DFT results

Q: What does DFT (PBEsol) give for Al3NPAs in P3m1 (+2% uniaxial strain along [1-100])?
A: The strain energy is 1.487 meV atom⁻¹ and the uniaxial stress σ (positive in tension) is 1.438 GPa.

Task: estimate the PET-MAD-S 1.6 (machine-learned potential) result for GeSn6C in P3m1 (-1.2% biaxial strain in the (0001) plane).
Answer: strain energy 2.028 meV atom⁻¹ and average in-plane stress (tensile positive) -0.954 GPa

Task: estimate the PET-OMat-S (machine-learned potential) result for wurtzite SiGe in P63mc (+2.4% biaxial strain in the (0001) plane).
Answer: strain energy 13.61 meV atom⁻¹ and average in-plane stress (tensile positive) 3.946 GPa

Q: What does DFT (r2SCAN) give for NaAgHgGeSSe3 in P1 (-1% biaxial strain in the (010) plane)?
A: The strain energy is 0.500 meV atom⁻¹ and the average in-plane stress (tensile positive) is -0.276 GPa.

Q: What does DFT (PBEsol) give for K2NaLiSSe in Pmm2 (+1% biaxial strain in the (100) plane)?
A: The strain energy is 0.787 meV atom⁻¹ and the average in-plane stress (tensile positive) is 0.500 GPa.

Q: What does DFT (PBEsol) give for NaRa2O6Br in Fm-3m (-1% biaxial strain in the (001) plane)?
A: The strain energy is 1.389 meV atom⁻¹ and the average in-plane stress (tensile positive) is -1.583 GPa.

Q: What does GFN1-xTB (tight binding) give for ordered Ge0.5Si0.5C in R3m (+1% uniaxial strain along [0001], other dimensions held)?
A: The strain energy is 1.507 meV atom⁻¹ and the uniaxial stress σ (positive in tension) is 3.900 GPa.

Task: estimate the r2SCAN+D3(BJ) result for fluorite-type SrCl2 (-1.6% uniaxial strain along [110]).
Answer: strain energy 0.754 meV atom⁻¹ and uniaxial stress σ (positive in tension) -0.535 GPa

Task: estimate the PET-OMat-S (machine-learned potential) result for ordered Sc0.75Al0.25N in Pm-3m (+4.5% biaxial strain in the (001) plane, other dimensions held).
Answer: strain energy 57.84 meV atom⁻¹ and average in-plane stress (tensile positive) 16.70 GPa

Task: estimate the r2SCAN+rVV10 result for BaCu2GeSe4 in I222 (+1.5% biaxial strain in the (001) plane).
Answer: strain energy 2.748 meV atom⁻¹ and average in-plane stress (tensile positive) 1.148 GPa

Q: What does rVV10 give for ZrSn3S7Se in P3m1 (+2.25% shear strain between [11-20] and [1-100])?
A: The strain energy is 1.610 meV atom⁻¹ and the σ_shear is 0.960 GPa.

Task: estimate the r2SCAN+D3(BJ) result for Al2Te5 in Cmc2_1 (-1% biaxial strain in the (001) plane).
Answer: strain energy 1.181 meV atom⁻¹ and average in-plane stress (tensile positive) -0.587 GPa